Simulation summary

* monoclinic HfVTi2Si8 in Cm: PET-MAD-S 1.6 (machine-learned potential) bulk modulus B_0 135 GPa